Computed values

amorphous InGaZnO4 (cooled at 3 K/ps), O atom (of a hydroxyl; neighbours Ga at 1.87 Å (which has 4 O), Zn at 2.00 Å (4 O); H at 0.989 Å; 0.99 Å from the defect) at interstitial H (charge +1; as a hydroxyl; nearest metals Ga at 2.3 Å, Zn at 2.4 Å, Zn at 2.5 Å, Ga at 2.6 Å and Zn at 3.2 Å), 1 eV broadening, energy scale calibrated to ZnO's measured peak | r2SCAN with half a core hole (remark: not checked against measurements; a learned potential made the glass) | peak cross-section of the O K-edge absorption (1st of 3 peaks): 1.03 Mb | peak cross-section of the O K-edge absorption (2nd of 3 peaks): 1.40 Mb | peak cross-section of the O K-edge absorption (3rd of 3 peaks): 0.52 Mb